DFT results

compound	symmetry	case	functional	remark	result	measured
TaTiCo₃Cu	R3m, no. 160	-	PET-OMat-S (machine-learned potential)	-	lowest optical-branch frequency at the BZ center (negative for an imaginary mode) -44.95 cm^-1	-
Ca₂Ir₄InGe₃	P-4m2, no. 115	ε_[001] = -2.4%, uniaxial	DFT-PBEsol	-	V/N 18 A^3/atom	-
Mg₇Cd	P-6m2, no. 187	-	DFT-HSE06	-	ΔE_f 0.0 eV atom⁻¹	-
rock salt CdO	-	lattice parameters set to CaO values	DFT-PBEsol	-	bulk modulus B_0 119 GPa	unstrained CdO (Fm-3m): bulk modulus = 140 GPa
CdHgS₂	Pna2₁, no. 33	-	B3LYP	-	theoretical energy band gap 1.5 eV	-
Mg₂Nb₂Sc	I4/mmm, no. 139	-	DFT-PBEsol	doubtful	electronic DOS in a window of about ±0.2 eV centered on the Fermi energy 0.834 states/eV per atom	-
Sn₂ZnS₂Se	Cmc2₁, no. 36	-	MACE-MPA-0 (machine-learned potential)	without LO-TO splitting	maximum zone-center phonon frequency (no LO-TO splitting) 278 cm^-1	-
Ir₂Co₇Ni	P3m1, no. 156	-	DFT (LDA)	-	total magnetic moment per atom 1.1 Bohr magnetons per atom	-
Ga₂S₃	Cm, no. 8	ε_[001] = +0.8%, uniaxial	DFT-r2SCAN	-	elastic strain energy 0.133 meV/atom; uniaxial stress (tension positive) 0.327 GPa	-
Ta₃NbW₂Co₂	Pmm2, no. 25	-	MACE-MPA-0 (machine-learned potential)	-	V/N 16 A^3/atom	-
Ba₂MoWO₈	I-4, no. 82	-	DFT-r2SCAN	doubtful	directional harmonic mean hole mass ⟨1/m_h*⟩⁻¹ 3.143 m_0	-
Ta₄Ru	I4/m, no. 87	-	DFT-PBEsol	-	lowest optical-branch frequency at the BZ center (negative for an imaginary mode) 130.8 cm^-1	-
tetragonal SrC₂	I4/mmm, no. 139	-	AM05	doubtful: it includes the strain energy of another functional's geometry	energy relative to the P-1 (form 1) phase 2.740 meV/atom	-
La₄RuAu₃	Pmm2, no. 25	-	HSEsol	-	theoretical energy band gap 0.0 eV	-
Nb3SiC	Cmcm	-	PET-MAD-S 1.6 (machine-learned potential)	-	ΔE_f -0.7 eV atom⁻¹	-
La₂Pd₃CuGa₄	P-4m2, no. 115	-	PBEsol+DMFT	-	max. long-lived d moment (PM state) 0.018 Bohr magnetons; largest instantaneous d-shell magnetic moment 0.754 Bohr magnetons; quasiparticle mass enhancement 1.005	-
C₆H₄Br₂O₂Te	Pc, no. 7	lattice parameters set to C₆H₄Br₂O₂Se values	DSH	-	theoretical E_g (direct) 4.433 eV	-
TaRuAl	Amm2	-	PET-MAD-S 1.6 (machine-learned potential)	-	lowest optical-branch frequency at the BZ center (negative for an imaginary mode) 10.75 cm^-1	-
L12 Pt₃Sn	Pm-3m, no. 221	ε_[111] = -1%, uniaxial	PET-OMAD-S (machine-learned potential)	-	elastic strain energy 0.949 meV/atom; uniaxial stress (tension positive) -1.902 GPa	-
Pd₂Ni₂GeTa	P4mm, no. 99	-	PET-OMat-S (machine-learned potential)	-	ΔE_f -0.2 eV atom⁻¹	-
V4PbSiN2	P2/m	-	DFT-PBEsol	-	Debye temperature from elastic constants 354.2 K	-
Ta₃W	Immm, no. 71	-	DFT-HSE06	-	electronic DOS in a window of about ±0.2 eV centered on the Fermi energy 0.737 states/eV per atom; mean Fermi velocity ⟨v_F⟩ 5.830 10⁵ m/s; isotropic shear modulus μ (Hill approximation) 91.81 GPa; Young's modulus (Voigt–Reuss–Hill average) 243.0 GPa; Hill-averaged Poisson ratio 0.324; longitudinal sound velocity v_l (polycrystalline) 4.514 km s⁻¹	-
Ni5PbGe	P4/mmm	on the lattice of Pt5PbGe	DFT-HSE06	-	elastic stiffness coefficient c33 46.80 GPa; elastic stiffness coefficient c44 22.96 GPa; Hill-averaged Poisson ratio 0.166; longitudinal sound velocity v_l (polycrystalline) 2.710 km s⁻¹; transverse sound velocity v_t of the polycrystalline aggregate 1.715 km s⁻¹; Debye temperature from elastic constants 219.7 K	-
SrCaW2O8	I-4	-	DFT-PBEsol	doubtful	directional harmonic mean hole mass ⟨1/m_h*⟩⁻¹ 2.234 m_0	-